DFT results

Zr-Hg-Pb compound Zr5HgPb3 in P63/mcm, #193 / DFT-r2SCAN / incompressibility: 107 GPa
samarium cobalt germanide (Sm3Co2Ge4) in C2/m, #12 / DFT-r2SCAN / incompressibility: 92 GPa
Hf2ZrNi4Si4 in Immm / DFT-r2SCAN / incompressibility: 187 GPa
tungsten molybdenum oxide (WMoO4) in P21/c, #14 / r2SCAN+U / incompressibility: 230 GPa
Rb4HgS3 in Cc / DFT-r2SCAN / incompressibility: 15 GPa
scandium phosphide (Sc3P2) in Pnma, #62 / DFT-PBEsol / incompressibility: 103 GPa
Zn2GeSiP4 in I-4, #82 / r2SCAN+rVV10 / incompressibility: 91 GPa
CuY2Ge4O12 in P-1, #2 / r2SCAN+U / incompressibility: 102 GPa
NaMg4As3 in R-3m / DFT-r2SCAN / incompressibility: 41 GPa
Ba-Pd-In compound BaPd2In in Pnma, #62 / DFT (LDA) / incompressibility: 70 GPa
Nd2C3N6 in C2/m, #12 / DFT-r2SCAN / incompressibility: 99 GPa
Fe-Co compound FeCo7 in Fm-3m, #225 / DFT-r2SCAN / incompressibility: 205 GPa
spinel ZnIn2O4 in Fd-3m / DFT-r2SCAN / incompressibility: 157 GPa
thorium nickel silicide (Th2NiSi2) in C2/m, #12 / DFT-r2SCAN / incompressibility: 112 GPa
Zr-Ag-Sn compound Zr5AgSn3 in P63/mcm, #193 / DFT-r2SCAN / incompressibility: 115 GPa
zinc gallium antimonide (ZnGa3Sb4) in I-42m, #121 / DFT-r2SCAN / incompressibility: 52 GPa
magnesium molybdenum oxide (MgMo2O4) in I-4m2, #119 / DFT-r2SCAN / incompressibility: 160 GPa
iron titanium oxide (Fe13Ti7O30) in P1, #1 / DFT-r2SCAN / incompressibility: 195 GPa
MgGeAs2 in I-42d, #122 / r2SCAN+rVV10 / incompressibility: 61 GPa
strontium nickel hydride (SrNiH6) in R-3m, #166 / DFT-r2SCAN / incompressibility: 40 GPa
chalcopyrite InCuSe2 in I-42d, #122 / DFT-r2SCAN / incompressibility: 61 GPa [experiment: bulk modulus 62 GPa (chalcopyrite)]
mercury beryllium telluride (Hg3BeTe4) in I-42m, #121 / r2SCAN+rVV10 / incompressibility: 47 GPa
TiGeO3 in R-3, #148 / r2SCAN+U+rVV10 / incompressibility: 49 GPa
potassium ruthenium phosphide (KRuP) in P4/nmm, #129 / r2SCAN+rVV10 / incompressibility: 22 GPa